When Ba4HfTiZr2O12 (space group I4/mmm, No. 139) is calculated with hybrid DFT (HSE06) (remark: doubtful: it includes the strain energy of another functional's geometry), the formation energy referenced to the P4/mmm phases of Ba2HfZrO6 and Ba2TiZrO6 is -0.287 meV per atom.